{"compound": "Sc₂CuGa₂", "space_group": "#127", "system": "neutral Cu vacancy defect, 30-atom cell, from the pure elements", "method": "hybrid DFT (HSE06)", "remark": "doubtful: it includes the strain energy of another functional's geometry", "formation energy [eV]": 1.59}
{"compound": "NbMoS2Se2", "space_group": "P-1", "system": "neutral Se-on-S antisite (next to 2 Mo and 1 Nb), 24-atom cell, from the pure elements", "method": "rVV10", "remark": "doubtful: it relaxed to a cell whose proportions differ from the given one's by over 8%", "formation energy [eV]": 0.55}
{"compound": "W₂Rh₃Zn", "space_group": "#123", "system": "neutral Zn-on-Rh antisite defect (next to 4 Rh, 4 W and 4 Zn), 24-atom cell, from the pure elements", "method": "r2SCAN+SOC", "remark": "doubtful: it includes the strain energy of another functional's geometry", "formation energy [eV]": 0.81}
{"compound": "EuTa₂O₆", "space_group": "#123", "system": "neutral interstitial Li atom, 36-atom cell, from the pure elements", "method": "hybrid DFT (HSE06)", "remark": "doubtful: it includes the strain energy of another functional's geometry", "formation energy [eV]": -0.51}
{"compound": "InTe", "space_group": "#12", "system": "neutral Te vacancy defect (site 2 of 3), 36-atom cell, In-rich", "method": "DFT (LDA)", "remark": "doubtful: it includes the strain energy of another functional's geometry", "formation energy [eV]": 1.52}
{"compound": "YAgAl", "space_group": "P-6m2", "system": "neutral Y-on-Ag antisite, 36-atom cell, from the pure elements", "method": "PET-MAD-S 1.6 (machine-learned potential)", "formation energy [eV]": 1.46}
{"compound": "MgB₂S₄", "space_group": "#87", "system": "neutral B vacancy defect, 56-atom cell, from the pure elements", "method": "hybrid DFT (HSE06)", "remark": "doubtful: it includes the strain energy of another functional's geometry", "formation energy [eV]": 5.65}
{"compound": "W₃Mo₄", "space_group": "#139", "system": "neutral W vacancy defect (next to 8 Mo), 35-atom cell, W-rich", "method": "r2SCAN+SOC", "formation energy [eV]": 3.23}
{"compound": "LaB₂C", "space_group": "#166", "system": "neutral B-on-C antisite defect, 48-atom cell, from the pure elements", "method": "DFT-PBEsol", "formation energy [eV]": 0.84}
{"compound": "BaSrAg₂Sb₂", "space_group": "#164", "system": "neutral Ag vacancy defect, 24-atom cell, from the pure elements", "method": "hybrid DFT (HSE06)", "remark": "doubtful: it includes the strain energy of another functional's geometry", "formation energy [eV]": 0.89}
{"compound": "SrPd₂GeP", "space_group": "#107", "system": "neutral P-on-Pd antisite defect, 25-atom cell, from the pure elements", "method": "DFT-PBEsol", "formation energy [eV]": 1.60}
{"compound": "Li3AlGa2O6", "space_group": "Cm", "system": "neutral O vacancy (site 3 of 4), 36-atom cell, from the pure elements", "method": "hybrid DFT (HSE06)", "formation energy [eV]": 5.31}
{"compound": "rock salt GaP", "system": "neutral P-on-Ga antisite defect, 32-atom cell, Ga-rich", "method": "DFT (r2SCAN)", "formation energy [eV]": 0.51}
{"compound": "Ir₃PtAl₄", "space_group": "#123", "system": "neutral interstitial H atom, 32-atom cell, from the pure elements", "method": "SCAN", "remark": "doubtful: it includes the strain energy of another functional's geometry", "formation energy [eV]": 1.37}
{"compound": "TiRh₂Si", "space_group": "#139", "system": "neutral Ti vacancy defect, 32-atom cell, from the pure elements", "method": "hybrid DFT (HSE06)", "remark": "doubtful: it includes the strain energy of another functional's geometry", "formation energy [eV]": 3.04}
{"compound": "CdHg₂Te₃", "space_group": "#25", "system": "neutral interstitial Hg, 24-atom cell, from the pure elements", "method": "hybrid DFT (HSE06)", "remark": "doubtful: it includes the strain energy of another functional's geometry", "formation energy [eV]": 1.56}
{"compound": "Y₅Ga₃", "space_group": "#12", "system": "neutral Y vacancy defect (site 3 of 4), 32-atom cell, Y-rich", "method": "hybrid DFT (HSE06)", "remark": "doubtful: it includes the strain energy of another functional's geometry", "formation energy [eV]": 3.13}
{"compound": "Ti₄Pt₃", "space_group": "#148", "system": "neutral interstitial H atom, 28-atom cell, Ti-rich", "method": "hybrid DFT (HSE06)", "remark": "doubtful: it includes the strain energy of another functional's geometry", "formation energy [eV]": 0.34}
{"compound": "RbTaSBr₄", "space_group": "#5", "system": "neutral interstitial O atom, 28-atom cell, from the pure elements", "method": "OFR2", "remark": "doubtful: it includes the strain energy of another functional's geometry", "formation energy [eV]": -1.21}
{"compound": "HfSnGe₂O₈", "space_group": "#44", "system": "neutral Hf-on-Ge antisite defect (site 1 of 2), 36-atom cell, from the pure elements", "method": "MS-PBEl", "remark": "doubtful: it includes the strain energy of another functional's geometry", "formation energy [eV]": -5.51}
{"compound": "Ba2Au3Cu", "space_group": "Fmmm", "system": "neutral H interstitial, 36-atom cell, from the pure elements", "method": "BEEF-vdW", "remark": "doubtful: it includes the strain energy of another functional's geometry", "formation energy [eV]": 0.15}
{"compound": "Hf₆SiBi₂", "space_group": "#157", "system": "neutral Hf vacancy defect (11-fold site), 27-atom cell, from the pure elements", "method": "vdW-DF-C09", "remark": "doubtful: it includes the strain energy of another functional's geometry", "formation energy [eV]": 1.66}
{"compound": "W₂SSe₃", "space_group": "#44", "system": "neutral interstitial W, 24-atom cell, from the pure elements", "method": "vdW-DF", "remark": "doubtful: it includes the strain energy of another functional's geometry", "formation energy [eV]": 5.55}
{"compound": "YRuIn₃", "space_group": "#221", "system": "neutral Y vacancy defect, 30-atom cell, from the pure elements", "method": "hybrid DFT (HSE06)", "remark": "doubtful: it includes the strain energy of another functional's geometry", "formation energy [eV]": 2.10}
{"compound": "Sr₃Fe₂SnO₉", "space_group": "#147", "system": "neutral Sr vacancy defect (site 1 of 2), 45-atom cell, from the pure elements", "method": "r2SCAN+rVV10", "formation energy [eV]": 9.19}
{"compound": "Hf₆GaBi₂", "space_group": "#189", "system": "neutral Bi vacancy defect, 27-atom cell, from the pure elements", "method": "DFT (r2SCAN)", "formation energy [eV]": 3.72}
{"compound": "Nb₂MoN₃", "space_group": "#187", "system": "neutral Mo vacancy defect, 48-atom cell, from the pure elements", "method": "hybrid DFT (HSE06)", "remark": "doubtful: it includes the strain energy of another functional's geometry", "formation energy [eV]": -0.89}
{"compound": "CaLa₂Te₃", "space_group": "#164", "system": "neutral interstitial La, 24-atom cell, from the pure elements", "method": "r2SCAN+SOC", "formation energy [eV]": 3.11}
{"compound": "PdNiCuIn₂", "space_group": "#156", "system": "neutral In-on-Pd antisite defect, 30-atom cell, from the pure elements", "method": "DFT (r2SCAN)", "formation energy [eV]": 0.41}
{"compound": "RuCuAl₄", "space_group": "#139", "system": "neutral Al-on-Ru antisite defect, 24-atom cell, from the pure elements", "method": "OFR2", "remark": "doubtful: it includes the strain energy of another functional's geometry", "formation energy [eV]": 2.61}
{"compound": "Hg₂Zn₂OF₆", "space_group": "#227", "system": "neutral Zn vacancy defect, 44-atom cell, from the pure elements", "method": "SevenNet-0 (machine-learned potential)", "formation energy [eV]": 5.52}
{"compound": "In₄P₃Sb", "space_group": "#160", "system": "neutral Sb vacancy defect, 32-atom cell, from the pure elements", "method": "DFT-PBEsol", "remark": "doubtful", "formation energy [eV]": 1.43}